Calculated properties

compound  space group  system  theory  remark  result  experiment
UPt2Sn  P6_3/mmc  (11-20) surface, 4.1 Å thick film  DFT (PBEsol)  -  surface energy γ 1.44 J m-2  -
Mg5Al9  R-3m  Pb_Al (site 1 of 3), on 1 of 36 sublattice sites  DFT (LDA)  -  DOS near E_F (about ±0.4 eV) 0.404 states/eV per atom  -
Ba2AgSbO6  I4/m  (100) surface, 8.4 Å thick film  r2SCAN+D4  -  surface energy γ 1.22 J m-2  -
W3VSe5Te3  Pm  -  r2SCAN+D3(BJ)  -  calculated density 8.540 g/cm3; mean nearest-neighbour (NN) spacing 2.556 angstrom; a-axis length 5.870 angstrom; unit-cell edge length b 3.391 angstrom; lattice constant c 13.48 angstrom; β angle of the conventional unit cell 90.39 °  -
Co2HfSi2  I4/mmm  As_Co, on 1 of 10 sublattice sites  DFT (PBEsol)  -  DOS near E_F (about ±0.4 eV) 0.570 states/eV per atom  -
tetragonal RbCuC2  P4_2/mmc  potassium substituting for rubidium, 1 in 8  DFT (r2SCAN)  -  substitutional energy 0.03 eV  -
KAg3ZrSe4  P-43m  -  DFT (LDA)  -  V/N 27.6 Å^3/atom  -
ZrSe3 (zirconium triselenide)  P2_1/m  -  hybrid DFT (HSE06)  -  theoretical largest spacing between adjacent energy levels near the Fermi level 1.080 eV; theoretical energy separation between the highest filled and lowest empty states 1.080 eV  optical gap 1.25 eV (ZrSe3 type)
Cd4Zn2Se5Te  Cm  neutral H_i, 36-atom supercell  DFT (r2SCAN)  -  theoretical largest spacing between adjacent energy levels near the Fermi level 1.067 eV; theoretical energy separation between the highest filled and lowest empty states 0.000 eV  -
CuAu-ordered CuInS2  P-4m2  Fe substituting for In, 1 in 8  r2SCAN+rVV10  -  total magnetic moment per cell 5 Bohr magnetons; largest single-site spin moment (m_max) 3.598 Bohr magnetons  -
TiNb2Mo4Al  R-3m  (10-10) surface, 6.5 Å thick film  DFT (r2SCAN)  -  mean nearest-neighbour (NN) spacing 2.595 angstrom; height difference between the highest and lowest nuclei in the film 5.249 angstrom; minimum interatomic distance 2.449 angstrom  -
MgCdSn4O6  Cm  neutral O vacancy (next to 1 Mg and 3 Sn), 36-atom cell  r2SCAN+D3(BJ)  -  average outward displacement of the defect's nearest neighbors 0.007 angstrom; maximum host-atom displacement Δr_max 0.238 angstrom  -
Sc3Pt2Ga3  P-62m  (10-10) surface, 12.2 Å film  DFT (r2SCAN)  -  mean nearest-neighbour (NN) spacing 2.700 angstrom; height difference between the highest and lowest nuclei in the film 10.46 angstrom; minimum interatomic distance 2.665 angstrom  -
Co2Zn2Ga  P4/mbm  (100) surface, 5.9 Å thick film  hybrid DFT (HSE06)  doubtful: it includes the strain energy of another functional's geometry  surface energy γ 0.77 J m-2  -
MnCoNi2  I4/mmm  (100) surface, 5.2 Å thick film  hybrid DFT (HSE06)  -  workfunction 4.35 eV  -
Ru3Rh2Co5  P3m1  Au_Co (site 3 of 5), doped with 6.67% gold  DFT (r2SCAN)  -  DOS near E_F (about ±0.4 eV) 1.115 states/eV per atom; spin polarisation near the Fermi level -11.31 %; total magnetic moment per cell 26.72 Bohr magnetons; largest single-site spin moment (m_max) 2.049 Bohr magnetons  -
HfPd5Zn  P4/mmm  neutral Hf vacancy, 28-atom cell, from the pure elements  PET-MAD-S 1.6 (machine-learned potential)  -  energy of formation 5.10 eV  -
MgC2 (magnesium dicarbide)  P4_2/mnm  -  DFT (r2SCAN)  -  V/N 12.7 Å^3/atom  -
VCr  Imma  (110) surface, 9.4 Å film  DFT (r2SCAN)  -  theoretical energy band gap 0.00 eV  -
VCoGe  Pnma  (100) surface, 14.9 Å film  hybrid DFT (HSE06)  -  DOS near E_F (about ±0.2 eV) 0.316 states/eV per atom  -
Ta2Te2Se  Pm  -  DFT (PBEsol)  doubtful: the cell's symmetry or starting geometry may have kept it from a lower structure  V/N 24.4 Å^3/atom  -
NaH4AsO5  P2_1/m  Si_As, on 1 of 4 sublattice sites  hybrid DFT (HSE06)  -  theoretical largest spacing between adjacent energy levels near the Fermi level 3.365 eV; theoretical energy separation between the highest filled and lowest empty states 2.799 eV; total magnetic moment per cell 1 Bohr magnetons; largest single-site spin moment (m_max) 0.696 Bohr magnetons  -
MgBi2Te4  R-3m  sheet, 2 layers  HSE06+D3  -  electron effective mass m* 0.11 m₀  -
TaW8  I4/mmm  -  EAM (force field)  -  bulk modulus K 293 GPa  -
Y3Sb2Te  -  (10-10) surface slab, ~11 Å slab cut parallel to {211} of the cubic parent structure, with Sc occupying the outermost Y sites  vdW-DF-cx  -  DOS near E_F (about ±0.2 eV) 0.699 states/eV per atom  -
Sr3Mg2Au3Sn  Amm2  -  r2SCAN+D3(BJ)+SOC  doubtful  DOS near E_F (about ±0.2 eV) 0.546 states/eV per atom  -
Zr5TaZn4  P4/mmm  (110) surface, 4.7 Å thick film  BEEF-vdW  doubtful  DOS near E_F (about ±0.2 eV) 1.301 states/eV per atom  -
HfNbInC  P-3m1  (11-20) surface, 6.4 Å thick film  hybrid DFT (HSE06)  -  workfunction 3.49 eV  -
InGaAl2Sb4  I-4  Pb_In, on 1 of 5 sublattice sites  r2SCAN+rVV10  doubtful  substitutional energy 1.23 eV  -
BaAl2Ti2O8  P-3  neutral Ti vacancy, 26-atom cell, from the pure elements  r2SCAN+D3(BJ)  -  energy of formation 16.77 eV  -
CoAl2S4  I4_1/amd  -  optB88-vdW  not the ground state  largest single-site spin moment (m_max) 2.321 Bohr magnetons  -
NbMoC2  P-62m  -  hybrid DFT (HSE06)  -  DOS near E_F (about ±0.4 eV) 0.461 states/eV per atom; G_VRH 165.6 GPa; VRH-averaged elastic modulus E 427.1 GPa; highest Γ-point phonon frequency of the simulation cell 736.8 cm-1; formation energy referenced to the P-6m2 phases of MoC and NbC 21.75 meV per atom; Poisson's ratio from the Hill-averaged bulk and shear moduli 0.289  -